Computed values

According to r²SCAN, MgPd4Ti2Zn [R-3m, #166] has an average atomic basin volume of magnesium from Bader analysis of 5.3 Å³, an average atomic basin volume of titanium from Bader analysis of 10.0 Å³, an average atomic basin volume of palladium from Bader analysis of 20.9 Å³ and an average atomic basin volume of zinc from Bader analysis of 12.4 Å³.

At the r²SCAN level, Nb6WRh [Pm-3] shows an average atomic basin volume of niobium from Bader analysis of 15.8 Å³, an average atomic basin volume of tungsten from Bader analysis of 22.3 Å³ and an average atomic basin volume of rhodium from Bader analysis of 21.8 Å³.